Simulation summary

With harmonic transition-state theory on RPBE//rev-vdW-DF2, we obtain for the reaction Ru(PhEt)(chd)* + O* → Ru(chd)* + cyclo[C(CH2CH3)(O)CHCHCHCHCH]* on Ru(0001) precovered with 5.0 O per nm² (1.59 nm² cell, PhEt: ethylbenzene, chd: 1,3-cyclohexadiene) (remark: only an estimate, as no saddle converged; may be too fast, as any rise to the separated fragments isn't counted) a log10 k_fwd (s⁻¹ per site, unit coverages) at 200 °C of -7.2, a log10 k_fwd (s⁻¹ per site, unit coverages) at 300 °C of -3.5 and a log10 k_fwd (s⁻¹ per site, unit coverages) at 400 °C of -0.9.

With HSE06 hybrid DFT, we obtain for Ge on Y's site next to N on O's site in cubic Y2O3 in Ia-3 (charge +1, spin 1/2, on the Y site with 6 O at a mean 2.28 Å, about C1 symmetry, nucleus: O with 3 Y at 2.18 to 2.22 Å, 2.75 Å from the atom with the most spin) a ¹⁷O principal hyperfine coupling constant (smallest in magnitude) of -6.29 MHz, a ¹⁷O A-tensor eigenvalue of intermediate magnitude of -6.38 MHz, a ¹⁷O principal hyperfine coupling constant (largest in magnitude) of -43.2 MHz and a core-polarization contribution to the ¹⁷O isotropic hyperfine coupling constant of 10.4 MHz.

Calculations on the band of the antisymmetric Si-C stretch of CH3 bonded to Si (mixed with the rock of CH3 bonded to Si; one mode per cell) at the reacting site after the step SiMe3(NMe2) → SiMe3* + NMe2* on bare α-quartz SiO₂(0001), closed by siloxane bridges (1.4 nm² surface cell) with r²SCAN+rVV10 (remark: the product may have lower forms) yield a mean bond distance of the stretching bonds of 1.862 Å, a Cartesian spring constant between the bonded atoms along the internuclear axis of 15.1 eV/Å² and a contribution of the assigned motion to the band of 50 %.

With HSE06 ΔSCF on r²SCAN+rVV10 geometries, we obtain for an O atom (bonded to H and C) of intact adsorbed acetic acid on bare Si(111), with adatoms and rest atoms (2×2) (adsorbate coverage of 0.65 per nm²) (remark: the real surface's full reconstruction is left out; at best metastable, as a reacted form is lower; a bond of the surface opens) an O 1s BE (vs. E_vac of the adsorbate-free surface, one-point calibration to experiment) of 537.65 eV.